DFT results

We ran r2SCAN on HSE06 geometries on Si-site C neighboring Si-site Ti in beta-Si<sub>3</sub>N<sub>4</sub> (charge -3, spin 1/2, about C1 symmetry, nucleus: Si with 4 N at 1.67 to 1.76 Å, 3.03 Å from the atom with the most spin) and found that its Voronoi spin population of the atom is 0.005 electrons. We ran DFT-HSE06 on Hf-site Pt in HfZrO<sub>4</sub> [Pc, #7] (polar orthorhombic phase, Hf and Zr in alternate (001) planes, charge +1, spin 1/2, about C1 symmetry, nucleus: Zr with 7 O at 2.01 to 2.38 Å, 2.38 Å from the atom with the most spin) and found that its Voronoi spin population of the atom is -0.006 electrons, its spin-up minus spin-down s occupation in the atom's PAW sphere is -0.001 electrons and its atomic d spin population ρ<sub>d</sub> (PAW sphere) is -0.004 electrons. When Hf-site Al neighboring Li at an interstitial site in monoclinic HfO<sub>2</sub> (charge +1, spin 1/2, about C1 symmetry, nucleus: Hf with 7 O at 2.06 to 2.21 Å, 3.19 Å from the atom with the most spin) is calculated with PBEsol on HSE06 geometries, the Voronoi spin population of the atom is -0.004 electrons. When O-site N neighboring Zr-site Ti in m-ZrO<sub>2</sub> (charge 0, spin 1/2, on the O site with 3 Zr at a mean 2.09 Å, about C1 symmetry, nucleus: Zr with 6 O at 2.05 to 2.25 Å and 1 N at 2.18 Å, 2.18 Å from the atom with the most spin) is calculated with DD-PBE0 on HSE06 geometries (remark: this charge is never the stable one), the Voronoi spin population of the atom is 0.004 electrons. We ran PBEsol on HSE06 geometries on P-site Ga in zinc-blende InP [F-43m, #216] (charge -1, spin 1/2, about C1 symmetry, nucleus: P with 4 In at 2.56 to 2.58 Å, 4.21 Å from the atom with the most spin) and found that its Voronoi spin population of the atom is 0.065 electrons. When C-site B neighboring F at an interstitial site in 4H-SiC (4H polytype, charge -1, spin 1/2, on the quasi-cubic site of C, about Cs symmetry, nucleus: F with 3 Si at 1.88 to 1.93 Å and 1 B at 2.14 Å, part of the defect, 2.14 Å from the atom with the most spin) is calculated with r2SCAN on HSE06 geometries (remark: this charge is never the stable one), the Voronoi spin population of the atom is 0.105 electrons. We ran DD-PBE0 on HSE06 geometries on substitutional In neighboring substitutional S in diamond-cubic Ge [Fd-3m, #227] (at the measured lattice, charge 0, spin 1/2, about C3v symmetry, nucleus: Ge with 4 Ge at 2.45 Å, 6.1 Å from the atom with the most spin, mean of 6 alike) (remark: the cell is far too small for this state; sensitive to the k-mesh) and found that its Voronoi spin population of the atom is 0.013 electrons. When Hg on C's site in C [Fd-3m] (charge 0, spin 1, about C2v symmetry, nucleus: C with 4 C at 1.52 to 1.55 Å, 2.28 Å from the atom with the most spin, mean of 6 alike) is calculated with r2SCAN on HSE06 geometries, the Voronoi spin population of the atom is 0.035 electrons.